First-principles data

orthorhombic cesium lead fluoride [Amm2, orthorhombic] by HSE06 with spin-orbit coupling => HSE06 linear spin-splitting constant α_CBM 1.76 eV Å, HSE06-calculated overall uniaxial share of spin polarisation at the conduction band edge 54 %, direct–fundamental bandgap difference ΔEg in HSE06 with SOC 0.03 eV, overall uniaxial spin fraction at the valence band maximum in HSE06 54 %, valley splitting at the valence band maximum (HSE06) 0.000 meV, Rashba contribution to the spin texture at the conduction band edge (HSE06) 79 %